Relaxed structures from a DFT study of an adatom of Si on free-standing monolayer InSe

They can include metastable forms and reference structures, such as a clean host or a free molecule. Learned potentials proposed many of the starting structures, and made any amorphous part.

A slab (In72Se72Si), relaxed in rev-vdW-DF2:
145
Lattice="24.2958 0 0 -12.1479 21.0408 0 0 0 21" pbc="T T F"
Se 0.008 2.388 7.233
Se 4.075 2.353 7.234
Se -10.075 19.853 7.233
Se 8.123 2.345 7.256
Se 12.171 2.341 7.288
Se 16.218 2.343 7.32
Se -2.032 5.835 7.308
Se 14.186 5.847 7.309
Se 18.228 5.817 7.339
Se 2.033 5.877 7.256
Se 6.092 5.862 7.256
Se 10.143 5.857 7.278
Se -4.059 9.341 7.309
Se 16.194 9.35 7.323
Se -0.008 9.352 7.29
Se 4.052 9.371 7.266
Se 8.113 9.371 7.288
Se 12.157 9.362 7.309
Se -6.087 12.855 7.309
Se -2.034 12.853 7.296
Se 2.023 12.863 7.299
Se 6.072 12.876 7.295
Se 10.137 12.874 7.321
Se 14.152 12.878 7.34
Se -8.11 16.363 7.307
Se -4.052 16.357 7.29
Se 0.003 16.361 7.299
Se 4.06 16.371 7.33
Se -6.041 19.862 7.256
Se -2.006 19.865 7.266
Se 2.039 19.862 7.294
Se 20.256 2.278 7.426
Se 8.124 16.403 7.444
Se 12.101 16.403 7.427
Se 6.119 19.874 7.444
Se 10.16 19.893 7.374
In 4.081 0.011 8.52
In 8.12 0.006 8.547
In 2.049 3.528 8.52
In 6.094 3.518 8.538
In 4.065 7.029 8.547
In 16.175 0.013 8.614
In 0.117 0.067 8.554
In -1.988 3.508 8.615
In 10.137 3.514 8.561
In 14.183 3.51 8.597
In -4.045 7.009 8.61
In 0.005 7.012 8.576
In 8.112 7.022 8.561
In 12.157 7.019 8.588
In 16.204 7.01 8.612
In -6.074 10.52 8.604
In -2.03 10.516 8.588
In 2.024 10.516 8.573
In 6.075 10.527 8.568
In 10.131 10.528 8.598
In 14.172 10.529 8.612
In -8.1 14.033 8.61
In -4.056 14.024 8.588
In -0.009 14.022 8.586
In 4.045 14.023 8.602
In 8.099 14.002 8.614
In -6.073 17.539 8.575
In -2.028 17.535 8.573
In 2.019 17.532 8.601
In -10.104 17.565 8.615
In 0.006 21.038 8.568
In 18.223 3.493 8.656
In 12.137 14.035 8.657
In 6.047 17.518 8.692
In 10.123 17.62 8.738
In 8.172 20.998 8.737
In 4.107 0.03 11.325
In 2.079 3.54 11.326
In 6.1 3.522 11.345
In 12.107 21.014 11.343
In 8.114 0.007 11.352
In 12.117 -0.001 11.373
In 16.089 0.011 11.407
In -1.985 3.497 11.419
In 10.133 3.516 11.366
In 14.174 3.513 11.405
In -4.046 7.006 11.415
In 0.006 7.002 11.384
In 4.063 7.023 11.352
In 8.111 7.017 11.367
In 12.154 7.018 11.395
In 16.203 7.007 11.42
In -6.076 10.519 11.409
In -2.034 10.511 11.394
In 2.014 10.502 11.38
In 6.057 10.494 11.374
In 10.13 10.519 11.406
In 14.17 10.53 11.42
In 8.054 13.929 11.408
In -8.103 14.033 11.415
In -4.062 14.023 11.394
In -0.022 14.014 11.391
In 4.02 13.999 11.41
In -6.08 17.544 11.384
In -2.046 17.534 11.379
In 1.985 17.523 11.41
In -10.111 17.573 11.419
In 18.227 3.479 11.463
In 12.126 14.047 11.463
In 5.994 17.488 11.491
In 10.001 17.527 11.573
In 8.03 20.941 11.572
Se 8.109 2.344 12.644
Se 4.082 2.357 12.632
Se 2.056 5.861 12.65
Se 6.085 5.851 12.644
Se -6.043 19.89 12.649
Se 12.14 2.335 12.668
Se 16.173 2.333 12.727
Se 20.287 2.31 12.735
Se 0.089 2.429 12.671
Se -2.017 5.844 12.693
Se 10.125 5.846 12.668
Se 14.168 5.847 12.698
Se 18.229 5.837 12.717
Se -4.053 9.348 12.697
Se -0.007 9.338 12.674
Se 4.041 9.337 12.669
Se 8.092 9.346 12.668
Se 12.148 9.347 12.698
Se 16.197 9.351 12.701
Se -2.042 12.848 12.685
Se 1.991 12.83 12.682
Se 6.025 12.798 12.704
Se 10.107 12.84 12.727
Se -6.078 12.857 12.697
Se 14.169 12.869 12.717
Se 7.985 16.211 12.744
Se 3.963 16.315 12.738
Se -8.094 16.372 12.693
Se -4.064 16.365 12.674
Se -0.041 16.35 12.682
Se 12.144 16.415 12.735
Se -9.996 19.903 12.671
Se -2.041 19.871 12.668
Se 1.948 19.86 12.703
Se 5.884 19.851 12.743
Se 9.287 19.391 13.432
Si 11.313 20.558 13.767

A slab (In72Se72Si, charge -1, net moment 1 μB), relaxed in rev-vdW-DF2:
145
Lattice="24.2958 0 0 -12.1479 21.0408 0 0 0 21" pbc="T T F"
Se 12.135 2.33 7.046
Se 16.182 2.322 7.036
Se 14.185 5.848 7.048
Se 12.16 9.359 7.05
Se 6.061 12.851 7.048
Se 8.078 16.36 7.038
Se 8.074 2.334 7.086
Se 20.263 2.324 7.119
Se 6.075 5.845 7.082
Se 10.127 5.847 7.058
Se 18.244 5.848 7.07
Se -4.039 9.328 7.112
Se 0.002 9.31 7.129
Se 4.034 9.332 7.087
Se 8.103 9.354 7.059
Se 16.21 9.354 7.07
Se -2.034 12.84 7.094
Se 2.009 12.83 7.093
Se -6.078 12.857 7.09
Se 10.132 12.868 7.05
Se 14.181 12.869 7.071
Se -8.114 16.386 7.114
Se -4.07 16.367 7.094
Se -0.022 16.352 7.078
Se 4.029 16.352 7.063
Se 12.162 16.383 7.073
Se -6.109 19.894 7.13
Se -2.057 19.871 7.092
Se 2.004 19.86 7.062
Se 6.065 19.866 7.073
Se 10.12 19.892 7.119
Se -2.002 5.803 7.166
Se -10.148 19.912 7.167
Se 0.006 2.341 7.3
Se 3.95 2.387 7.358
Se 2.018 5.733 7.358
In 10.119 3.505 8.344
In 14.17 3.501 8.327
In 18.209 3.493 8.337
In 12.161 7.018 8.335
In 16.215 7.008 8.35
In 6.07 10.517 8.345
In 10.133 10.53 8.336
In 14.183 10.527 8.35
In 8.092 14.028 8.33
In 6.062 17.526 8.349
In 10.105 17.531 8.34
In 4.036 21.035 8.348
In 8.076 0.008 8.402
In 12.134 -0.001 8.352
In 6.097 3.537 8.426
In -4.03 6.982 8.413
In 4.086 7.018 8.427
In 8.104 7.017 8.357
In -6.065 10.514 8.378
In -2.02 10.503 8.399
In 2.02 10.496 8.402
In -8.1 14.039 8.379
In -4.055 14.024 8.378
In -0.011 14.016 8.375
In 4.042 14.015 8.353
In 12.152 14.046 8.352
In -6.087 17.546 8.4
In -2.04 17.53 8.375
In 2.009 17.525 8.356
In -10.141 17.567 8.415
In 8.081 21.03 8.411
In -0.031 7.004 8.496
In -8.123 21.018 8.496
In 22.224 3.491 8.573
In 12.11 21.007 8.575
In 1.91 3.44 8.777
In 10.164 3.511 11.149
In 14.173 3.503 11.132
In 18.188 3.49 11.135
In 12.174 7.024 11.14
In 10.146 10.538 11.141
In 8.096 14.029 11.134
In 10.091 17.515 11.138
In 8.093 0.009 11.211
In 12.138 0 11.158
In 6.198 3.548 11.214
In -3.994 6.943 11.221
In 8.131 7.032 11.164
In 16.223 7.009 11.156
In 4.146 7.099 11.215
In -6.058 10.508 11.184
In -2.023 10.512 11.206
In 2.029 10.511 11.212
In 14.188 10.529 11.156
In 6.098 10.554 11.15
In -8.102 14.047 11.185
In -4.055 14.024 11.183
In -0.011 14.02 11.181
In 4.044 14.018 11.159
In 12.157 14.052 11.158
In -6.08 17.539 11.207
In -2.036 17.528 11.181
In 2.008 17.525 11.161
In 6.054 17.513 11.156
In -10.156 17.618 11.223
In 4.021 21.035 11.155
In 8.043 21.008 11.222
In -0.004 7.016 11.295
In -8.098 21.036 11.295
In 24.156 0.233 11.409
In 22.402 3.27 11.407
In 2.084 3.54 11.647
Se 12.169 2.338 12.444
Se 16.156 2.329 12.44
Se 14.184 5.841 12.426
Se 10.162 5.854 12.434
Se 8.126 9.38 12.435
Se 12.16 9.358 12.435
Se 6.084 12.876 12.445
Se 10.126 12.87 12.429
Se 4.026 16.349 12.447
Se 8.07 16.334 12.442
Se 2 19.86 12.446
Se 8.2 2.346 12.499
Se 20.088 2.295 12.505
Se -2.004 5.785 12.545
Se 18.213 5.819 12.457
Se 6.148 5.887 12.513
Se -4.047 9.327 12.476
Se 16.197 9.346 12.453
Se -0.003 9.392 12.53
Se 4.106 9.434 12.499
Se -6.08 12.855 12.467
Se -2.034 12.862 12.478
Se 2.023 12.868 12.466
Se 14.168 12.86 12.454
Se -8.119 16.38 12.477
Se -4.05 16.355 12.479
Se -0.009 16.36 12.463
Se 12.122 16.371 12.46
Se -6.039 19.849 12.53
Se 5.996 19.827 12.466
Se 10.006 19.758 12.507
Se -10.165 19.921 12.546
Se -2.017 19.865 12.465
Se 4.301 2.325 12.565
Se 2.138 6.068 12.565
Si -0.929 1.804 13.512
Se 1.016 2.921 13.964

A slab (In72Se72Si, charge -2), relaxed in rev-vdW-DF2:
145
Lattice="24.2958 0 0 -12.1479 21.0408 0 0 0 21" pbc="T T F"
Se 10.115 5.84 6.542
Se 14.179 5.84 6.54
Se 8.091 9.347 6.543
Se 16.204 9.347 6.54
Se 12.147 9.352 6.529
Se 10.123 12.867 6.544
Se 14.172 12.867 6.542
Se 4.009 2.337 6.633
Se 8.084 2.334 6.576
Se 12.147 2.331 6.553
Se 16.21 2.334 6.574
Se 20.284 2.335 6.626
Se -2.004 5.813 6.627
Se 2.004 5.81 6.633
Se 6.051 5.831 6.584
Se 18.245 5.831 6.581
Se -4.04 9.342 6.574
Se 0.001 9.318 6.624
Se 4.04 9.341 6.577
Se -6.068 12.862 6.553
Se -2.021 12.852 6.579
Se 2.022 12.852 6.581
Se 6.068 12.862 6.556
Se -8.103 16.379 6.576
Se -4.053 16.371 6.58
Se 0 16.365 6.584
Se 4.053 16.371 6.582
Se 8.102 16.378 6.578
Se 12.148 16.392 6.585
Se -10.141 19.906 6.63
Se -6.103 19.889 6.624
Se -2.032 19.872 6.58
Se 2.031 19.872 6.581
Se 6.103 19.888 6.625
Se 10.14 19.905 6.629
Se -0.001 2.337 6.819
In 10.115 3.501 7.839
In 14.18 3.501 7.838
In 8.081 7.003 7.837
In 12.148 7.009 7.817
In 16.215 7.003 7.834
In -6.066 10.517 7.838
In 6.065 10.516 7.841
In 10.119 10.523 7.819
In 14.176 10.523 7.817
In -8.098 14.036 7.839
In 8.097 14.036 7.842
In 12.148 14.048 7.838
In 4.008 0.023 7.948
In 8.086 0.005 7.88
In 12.148 0 7.858
In 16.209 0.005 7.88
In 20.288 0.024 7.947
In 6.035 3.485 7.883
In 18.26 3.484 7.88
In -4.011 6.992 7.879
In -0.001 6.966 7.947
In 4.011 6.991 7.883
In -2.023 10.507 7.878
In 2.022 10.507 7.88
In -4.05 14.027 7.858
In 0 14.023 7.87
In 4.049 14.027 7.861
In -6.085 17.543 7.88
In -2.029 17.536 7.87
In 2.028 17.536 7.871
In 6.084 17.542 7.882
In -10.123 17.578 7.883
In 10.123 17.578 7.884
In 2.043 3.518 8.135
In 22.246 3.52 8.128
In 12.147 21.014 8.131
In 10.126 3.503 10.644
In 14.171 3.503 10.642
In 8.087 7.007 10.642
In 12.148 7.012 10.622
In 16.209 7.007 10.638
In -6.071 10.524 10.642
In 6.072 10.525 10.645
In 10.122 10.521 10.624
In 14.174 10.521 10.623
In -8.094 14.027 10.643
In 8.094 14.028 10.646
In 12.148 14.041 10.642
In 8.096 0.005 10.686
In 12.148 0 10.666
In 16.201 0.005 10.686
In 6.057 3.488 10.688
In 18.241 3.487 10.685
In -4.023 7.007 10.685
In 4.024 7.008 10.688
In -2.028 10.515 10.684
In 2.028 10.515 10.686
In -4.05 14.027 10.665
In 0 14.025 10.676
In 4.05 14.027 10.668
In -6.08 17.534 10.686
In -2.026 17.535 10.676
In 2.027 17.535 10.677
In 6.08 17.534 10.688
In -10.116 17.559 10.688
In 10.116 17.56 10.689
In 4.016 0.018 10.769
In 20.28 0.02 10.768
In -0.001 6.975 10.768
In 0 0.107 10.992
In -1.932 3.453 10.988
In 1.932 3.454 10.997
Se 12.149 2.343 11.94
Se 6.088 5.853 11.95
Se 10.131 5.851 11.92
Se 14.166 5.851 11.919
Se 18.208 5.853 11.946
Se 8.108 9.355 11.921
Se 12.148 9.351 11.909
Se 16.189 9.354 11.918
Se 10.125 12.849 11.922
Se 14.171 12.848 11.92
Se -6.078 12.855 11.94
Se 6.078 12.856 11.943
Se 12.148 16.349 11.95
Se 8.136 2.346 11.958
Se 16.162 2.347 11.956
Se -4.075 9.378 11.956
Se -0.001 9.383 11.979
Se 4.075 9.379 11.959
Se -2.028 12.868 11.961
Se 2.028 12.868 11.963
Se -8.088 16.329 11.958
Se 8.088 16.33 11.96
Se -4.042 16.357 11.961
Se 0 16.365 11.962
Se 4.042 16.357 11.964
Se -6.046 19.855 11.98
Se -2.014 19.87 11.962
Se 2.015 19.87 11.962
Se 6.047 19.857 11.98
Se 4.167 2.321 12.09
Se 20.131 2.323 12.088
Se -2.07 5.953 12.088
Se 2.069 5.955 12.09
Se -10.052 19.779 12.09
Se 10.052 19.78 12.09
Si -0.003 2.337 12.302
Se -0.023 2.333 14.471
